Computed values

With HSE06 hybrid DFT, we obtain for Hf0.5Zr0.5O2 (polar orthorhombic, No. 29) doped with Sc and P on 6.25% and 6.25% of the cation sites respectively (stress-free, one quasi-random Hf14Zr14Sc2P2O64 cell, single domain, axis 1 the long one and 3 along the polarization as counted from fluorite) (remark: not checked against measurements; linear only in small strains) an elastic tensor component C44 of 78 GPa, an elastic tensor component C55 of 53 GPa and an elastic tensor component C66 of 84 GPa.
Calculations on the α-quartz SiO2(0001) surface bearing 9.7 F/nm², after uptake of 4.2 HF/nm² (1.44 nm² cell) with rev-vdW-DF2//r2SCAN+rVV10 (remark: a rebuilt layer, which a real surface needn't reach) yield a ΔV_vac relative to the unmodified surface, referenced to the bulk-like potential in the slab interior of 0.06 eV.
Calculations on Hf0.5Zr0.5O2 (polar orthorhombic, No. 29) doped with La and V on 9.38% and 9.38% of the cation sites respectively (stress-free, one quasi-random Hf13Zr13La3V3O64 cell, single domain, axis 1 the long one and 3 along the polarization as counted from fluorite) with r2SCAN+rVV10 (remark: not checked against measurements; the polar phase is strongly distorted; functionals disagree widely) yield a 33 component of the piezoelectric stress tensor e of -2.05 C m⁻².
Calculations on a free-standing 1.31 nm thick (110) film of Ru2Al3 [I4/mmm] (6 atomic layers) with RPBE on rescaled r2SCAN geometries yield a Fermi-level DOS per atom of 0.564 states/(eV atom).